First-principles data

* amorphous In-Ga oxide (In:Ga = 1:2), O atom (bonded to 2 In and 2 Ga; 3.22 Å from the defect) at an O vacancy (charge 0; the missing O was bonded to 3 Ga; nearest metals Ga at 1.5 Å, In at 2.2 Å, Ga at 2.8 Å, Ga at 2.9 Å and Ga at 3.4 Å): r2SCAN meta-GGA (remark: such values missed their lab check; a learned potential made the glass) ¹⁷O quadrupole coupling constant (C_Q) 1.60 MHz, asymmetry ηQ of the quadrupole coupling tensor 0.70
* amorphous oxide of Ga and Zn in the atomic ratio 5:1, O atom (bonded to 2 Ga and 1 Zn; 3.34 Å from the defect) at interstitial H (charge -1; as a hydroxyl; nearest metals Ga at 2.4 Å, Ga at 2.6 Å, Zn at 2.6 Å, Ga at 2.7 Å and Zn at 2.9 Å): HSE06 on r²SCAN geometries (remark: such values missed their lab check; a learned potential made the glass; metals trap two of the electrons; includes a lasting rearrangement of the glass) ¹⁷O quadrupole coupling constant (C_Q) 5.75 MHz
* amorphous oxide of In and Ga in the atomic ratio 2:1, O atom (bonded to 4 In; 3.18 Å from the defect) at an O vacancy with one H 2.6 Å away (charge -1; as H on metal; the missing O was bonded to 2 In and 1 Ga; the metals nearest to the vacant site are In at 1.4 Å, In at 1.9 Å, Ga at 2.2 Å, In at 3.4 Å and In at 3.4 Å): HSE06 on r²SCAN geometries (remark: such values missed their lab check; a learned potential made the glass; metals trap two of the electrons, and in HSE06 such forms are almost never as stable as charge +1) ¹⁷O quadrupole coupling constant (C_Q) 1.93 MHz
* amorphous In-Ga-Zn-O (In:Ga:Zn = 2:3:1), O atom (bonded to 1 In, 1 Ga and 1 Zn at 1.91 to 2.13 Å), defect-free, melt-quenched sample 3: r²SCAN with semicore states (remark: such values missed their lab check; a learned potential made the glass) ¹⁷O quadrupole coupling constant (C_Q) 4.19 MHz
* amorphous In-Ga-Zn-O (In:Ga:Zn = 3:2:1), O atom (bonded to 3 In and 1 Ga at 1.98 to 2.32 Å), defect-free, melt-quenched sample 7: LAK on r²SCAN geometries (remark: such values missed their lab check; a learned potential made the glass; the sign means little, as η is near 1) ¹⁷O quadrupole coupling constant (C_Q) -2.35 MHz
* amorphous In-Ga oxide (In:Ga = 1:1), O atom (bonded to 2 In and 1 Ga; 3.94 Å from the defect) at interstitial H (charge +1; as a hydroxyl; nearest metals Ga at 2.5 Å, In at 2.7 Å, In at 2.7 Å, Ga at 2.8 Å and In at 3.1 Å): LAK on r²SCAN geometries (remark: such values missed their lab check; a learned potential made the glass; the sign means little, as η is near 1) ¹⁷O quadrupole coupling constant (C_Q) 2.83 MHz
* low-density a-InGaZnO4 (ρ = 5.24 g/cm³), O atom (bonded to 2 In, 1 Ga and 1 Zn; 2.67 Å from the defect) at an O vacancy with one H 2.6 Å away (charge -1; as H on metal; the missing O was bonded to 2 In and 2 Zn; the metals nearest to the vacant site are In at 1.6 Å, In at 2.0 Å, Zn at 2.2 Å, Zn at 2.3 Å and Ga at 3.4 Å): r2SCAN meta-GGA (remark: such values missed their lab check; a learned potential made the glass; metals trap two of the electrons, and in HSE06 such forms are almost never as stable as charge +1) ¹⁷O quadrupole coupling constant (C_Q) 2.94 MHz, asymmetry ηQ of the quadrupole coupling tensor 0.30
* amorphous In-Ga-Zn-O (In:Ga:Zn = 1:4:1), O atom (bonded to 1 In and 2 Ga; 3.53 Å from the defect) at an O vacancy (charge +2; the missing O was bonded to 1 In and 2 Ga; nearest metals Ga at 2.1 Å, In at 2.1 Å, Ga at 2.6 Å, Ga at 3.0 Å and In at 3.5 Å): r2SCAN meta-GGA (remark: such values missed their lab check; a learned potential made the glass) ¹⁷O quadrupole coupling constant (C_Q) 5.33 MHz, asymmetry ηQ of the quadrupole coupling tensor 0.64
* amorphous oxide of Ga and Zn in the atomic ratio 1:2, O atom (bonded to 2 Ga and 1 Zn; 2.50 Å from the defect) at an O vacancy (charge +2; the missing O was bonded to 2 Ga and 1 Zn; nearest metals Zn at 2.8 Å, Ga at 2.9 Å, Ga at 3.0 Å, Zn at 3.0 Å and Ga at 3.3 Å): LAK on r²SCAN geometries (remark: such values missed their lab check; a learned potential made the glass; includes a lasting rearrangement of the glass) ¹⁷O quadrupole coupling constant (C_Q) 3.56 MHz
* amorphous oxide of Ga and Zn in the atomic ratio 1:1, O atom (bonded to 4 Zn; 3.37 Å from the defect) at an O vacancy (charge 0; the missing O was bonded to 1 Ga and 3 Zn; nearest metals Zn at 1.5 Å, Zn at 1.6 Å, Zn at 1.9 Å, Ga at 1.9 Å and Zn at 3.7 Å): LAK on r²SCAN geometries (remark: such values missed their lab check; a learned potential made the glass) ¹⁷O quadrupole coupling constant (C_Q) -2.00 MHz
* amorphous oxide of In and Ga in the atomic ratio 1:5, O atom (bonded to 1 In and 2 Ga; 3.51 Å from the defect) at interstitial H (charge -1; as a hydroxyl; nearest metals Ga at 2.2 Å, Ga at 2.4 Å, In at 2.7 Å, In at 3.0 Å and Ga at 3.2 Å): r2SCAN meta-GGA (remark: such values missed their lab check; a learned potential made the glass; metals trap two of the electrons, and in HSE06 such forms are almost never as stable as charge +1; includes a lasting rearrangement of the glass) ¹⁷O quadrupole coupling constant (C_Q) 3.44 MHz, asymmetry ηQ of the quadrupole coupling tensor 0.54
* amorphous In-Ga-Zn oxide (In:Ga:Zn = 1:2:1), O atom (bonded to 1 In, 1 Ga and 1 Zn; 2.76 Å from the defect) at an O vacancy with two H 2.2 and 4.7 Å away (charge +2; as one H on metal and a hydroxyl; the missing O was bonded to 2 In, 1 Ga and 1 Zn; the metals nearest to the vacant site are Zn at 2.0 Å, Ga at 2.1 Å, In at 2.5 Å, In at 2.9 Å and Ga at 3.2 Å): r2SCAN meta-GGA (remark: such values missed their lab check; a learned potential made the glass) ¹⁷O quadrupole coupling constant (C_Q) 4.31 MHz, asymmetry ηQ of the quadrupole coupling tensor 0.45